Calculated properties

Within r2SCAN+rVV10, the band of the Si-O stretch of O bonded to Ru and Si (the lower in wavenumber of 2 such; one mode per cell) at the reacting site after the step O-H* + O-Ru(EtCp)* → (O)2Ru* + EtCpH (earlier: Ru(EtCp)(dmpd) binds at O-H and loses dmpd as Hdmpd; dmpd = 2,4-dimethylpentadienyl) on amorphous SiO2 surface model (OH coverage = 4.1 nm⁻²) (cell covering 1.5 square nanometres) (remark: not checked against measurements; one small patch, and a learned potential made the glass; the product may have lower forms) is found to have an IR intensity per cell with the field normal to the surface of 21 km/mol.